Computed values

compound & space group & functional & remark & result \\
\hline
ScAlPAs & P-4m2 & DFT-PBEsol & - & minimum optical phonon frequency ω$_{min}$ at the Γ point (imaginary modes negative) 18.87 cm^-1 \\
sodium bisulfide & I4/m & DFT-r2SCAN & - & total (electronic + ionic) dielectric constant 9.2 \\
Pb$_2$HfZrO$_6$ & R3 & DFT-r2SCAN & - & bulk elastic modulus 36 GPa \\
TiZrVSe$_6$ & R3 & optB88-vdW & - & theoretical electronic band gap 0.00 eV \\
Na2MoOBr5 & I4mm & DFT-r2SCAN & not the ground state; doubtful: it relaxed to a cell whose proportions differ from the given one's by over 8% & E$_{form}$ -1.39 eV per atom \\
Co$_3$NiMn$_4$ & Im-3m & HISS & - & theoretical electronic band gap 0.00 eV \\
CdGa4Sb4Se & R3m & PET-OMAD-S (machine-learned potential) & - & minimum optical phonon frequency ω$_{min}$ at the Γ point (imaginary modes negative) 27.70 cm^-1 \\
MoPd$_3$ & P6$_3$/mmc & DFT-PBEsol & - & average volume per atom 14.6 Å^3/atom \\